First-principles data

| formula | system | functional | remark | result |
|---|---|---|---|---|
| Mo on top of AlAs(001) | - | r2SCAN with HSE06 band edges | this method failed a lab check: a barrier's change between two contacts on one III–V crystal; this method failed a lab check: a barrier's change between two nitrides or other such compounds on Si or Ge | n-SBH 0.84 eV; p-SBH 1.16 eV |
| P63/mmc Tb(0001) on F-43m AlSb(110) | - | r2SCAN+rVV10 with HSE06 band edges | this method failed a lab check: a barrier's change between two metals on one substrate; 4f levels left out | n-SBH 0.73 eV; p-SBH 0.82 eV |
| Zn on CdZnTe2(001) | - | r2SCAN with HSE06 band edges | this method failed a lab check: a barrier's change between two contacts on one III–V crystal; this method failed a lab check: a barrier's change between two nitrides or other such compounds on Si or Ge | n-SBH 0.41 eV; p-SBH 1.07 eV |
| Na(110) on MgO(001) (rock salt structure) | - | r2SCAN+rVV10 with HSE06 band edges | - | n-SBH 2.48 eV |
| Er5Si3 on top of Si(001), with Cl segregated at the interface | - | r2SCAN with HSE06 band edges | this method failed its lab check; 4f levels left out | n-SBH 0.19 eV; p-SBH 0.93 eV |
| WIr3 on top of GaAs(001) | - | r2SCAN with HSE06 band edges | this method failed its lab check | n-SBH 0.59 eV; p-SBH 0.64 eV |
| P4/nmm Ta2Se(001) on P63/mmc GaSe(0001) | - | r2SCAN+rVV10 with HSE06 band edges | this method failed a lab check: a barrier's change between two metals on one substrate | n-SBH 0.22 eV; p-SBH 1.58 eV |
| ScGe on top of BP(001) | - | r2SCAN with HSE06 band edges | this method failed its lab check | n-SBH 0.83 eV; p-SBH 1.12 eV |
| delafossite PtCoO2(0001) contact on ε-GaSe(0001) | - | r2SCAN+rVV10 with HSE06 band edges | this method failed a lab check: a barrier's change between two metals on one substrate | n-SBH 0.84 eV; p-SBH 0.94 eV |
| WIr3 on top of Ga2AsSb(001) | - | r2SCAN with HSE06 band edges | this method failed its lab check | n-SBH 0.27 eV; p-SBH 0.15 eV |
| trigonal PtSe2(0001) contact on tetragonal PbTiO3(100) | - | r2SCAN+rVV10 with HSE06 band edges | this method failed a lab check: a barrier's change between two metals on one substrate | n-SBH 1.79 eV; p-SBH 1.07 eV |
| Cu(001) on LiTaO3(10−10) (lithium niobate type) | - | r2SCAN+rVV10 with HSE06 band edges | - | n-SBH 1.36 eV |
| MgY on top of diamond(001) | - | r2SCAN with HSE06 band edges | this method failed its lab check | n-SBH 4.51 eV; p-SBH 0.79 eV |
| Pd on top of N-terminated diamond(001) | - | r2SCAN with HSE06 band edges | this method failed its lab check | n-SBH 3.30 eV; p-SBH 2.00 eV |
| H_i at the CoSi2(111)/Si(111) interface, type B | 1.95×10¹⁴/cm² | HSE | a lone dopant may differ; an idealized interface; the same calculation in r2SCAN failed its lab check | n-type Schottky barrier height 0.94 eV; hole Schottky barrier height 0.22 eV |
| Ti(0001) on CaF2(110) (fluorite type) | - | r2SCAN+rVV10 with HSE06 band edges | - | n-SBH 2.74 eV |
| monoclinic Nb6C5(11-1) contact on cubic InP(110) | - | r2SCAN+rVV10 with HSE06 band edges | this method failed a lab check: a barrier's change between two metals on one substrate | n-SBH 0.56 eV; p-SBH 0.82 eV |
| Bi on the shared Ge/Si sublattice at the interface of CoSi2(001) with Si0.5Ge0.5(001) | 1.62×10¹⁴/cm² | HSE | a lone dopant may differ; an idealized interface; the same calculation in r2SCAN failed its lab check | n-type Schottky barrier height 0.44 eV; hole Schottky barrier height 0.49 eV |
| Ni(111) on MgGa2O4(001) (spinel type) | - | r2SCAN+rVV10 with HSE06 band edges | - | n-SBH 1.56 eV |
| ScRe2 on top of O-terminated diamond(111) | - | r2SCAN with HSE06 band edges | this method failed its lab check | n-SBH 3.97 eV; p-SBH 1.32 eV |
| Pt(001) on C(001) (diamond structure) | - | r2SCAN+rVV10 with HSE06 band edges | - | n-SBH 4.54 eV |
| P21/m Ir4Si5(100) on Fm-3m SrTe(100) | - | r2SCAN+rVV10 with HSE06 band edges | this method failed a lab check: a barrier's change between two metals on one substrate | n-SBH 1.07 eV; p-SBH 1.12 eV |
| CuAl2 on top of Si(111) | - | r2SCAN with HSE06 band edges | this method failed its lab check | n-SBH 0.62 eV; p-SBH 0.50 eV |
| B2 YAg(110) contact on cubic GaN(110) | - | r2SCAN+rVV10 with HSE06 band edges | this method failed a lab check: a barrier's change between two metals on one substrate | n-SBH 0.84 eV; p-SBH 2.16 eV |
| P-421c Pd4Se(001) on Pnma SrCO3(101) | - | r2SCAN+rVV10 with HSE06 band edges | this method failed a lab check: a barrier's change between two metals on one substrate | n-SBH 3.12 eV; p-SBH 3.28 eV |
| Er3Si5 on top of Si(110), with Ba segregated at the interface | - | r2SCAN with HSE06 band edges | this method failed its lab check; 4f levels left out | n-SBH 0.63 eV; p-SBH 0.48 eV |
| ZrNi2Si2 on top of 4H-SiC(000-1) | - | r2SCAN with HSE06 band edges | this method failed its lab check | n-SBH 2.00 eV; p-SBH 1.13 eV |
| SrGe on top of GaAs(110) | - | r2SCAN with HSE06 band edges | this method failed its lab check | n-SBH 0.49 eV; p-SBH 0.74 eV |
| TiGe2 on InAlAs2(001) | - | r2SCAN with HSE06 band edges | this method failed a lab check: a barrier's change between two contacts on one III–V crystal; this method failed a lab check: a barrier's change between two nitrides or other such compounds on Si or Ge | n-SBH 0.40 eV; p-SBH 0.96 eV |
| (001)-oriented ZrSi contact on (111)-oriented silicon, with gallium substituted for silicon at the interface | 1.95×10¹⁴/cm² | r²SCAN | an idealized interface; this method failed its lab check | n-type Schottky barrier height 0.58 eV; hole Schottky barrier height 0.20 eV |
| TaNi2Ga on top of 4H-SiC(000-1) | - | r2SCAN with HSE06 band edges | this method failed its lab check | n-SBH 1.24 eV; p-SBH 1.90 eV |
| Ag(001) on BeAl2O4(100) (olivine structure) | - | r2SCAN+rVV10 with HSE06 band edges | - | n-SBH 5.32 eV |